Compound  Case  Method  Remark  E_ads of the molecule (negative = bound) [eV]
non-crystalline SiO2 with 4.1 surface OH groups per square nanometer  bis(tert-butylimido)bis(dimethylamido)molybdenum adsorbed on a full inhibitor layer of trimethoxy(propyl)silane (bound by Si(nPr)(OMe)3 + H* → SiC5H13O2* + CH4O; 2.8 per nm²), 1.45 nm² surface unit cell  HSE06-D3(BJ)//r2SCAN+rVV10  not checked against measurements; one patch of a glass that a learned potential made; the slab has a lower form  -0.81